DFT results

reaction MoO2(acac)2(g) + CH3CH2OH(g) → Mo(s) + 5 CH2CHOH(g) + 2 CO(g), acac: acetylacetonate; RPBE//rev-vdW-DF2 (remark: this method missed its lab check, putting depositions too far uphill); electronic energy of reaction 7.04 eV; reaction free energy at 200 °C with each gas at 1 bar 2.75 eV; reaction free energy at 300 °C with each gas at 1 bar 1.92 eV; reaction free energy at 400 °C with each gas at 1 bar 1.11 eV
reaction Rh(EtCp)(chd)(g) → Rh(s) + chd(g) + 7/6 C6H6(g) + H2(g), chd: 1,3-cyclohexadiene; rev-vdW-DF2 (remark: this method missed its lab check, putting depositions too far uphill); electronic energy of reaction 0.26 eV; reaction free energy at 200 °C with each gas at 1 bar -1.44 eV; reaction free energy at 300 °C with each gas at 1 bar -1.73 eV; reaction free energy at 400 °C with each gas at 1 bar -2.03 eV
reaction Ru(acac)2(CO)2(g) → Ru(s) + 5/2 C2H4(g) + 6 CO(g) + CH4(g), acac: acetylacetonate; rev-vdW-DF2 (remark: this method missed its lab check, putting depositions too far uphill); electronic energy of reaction 7.99 eV; reaction free energy at 200 °C with each gas at 1 bar 0.98 eV; reaction free energy at 300 °C with each gas at 1 bar -0.33 eV; reaction free energy at 400 °C with each gas at 1 bar -1.63 eV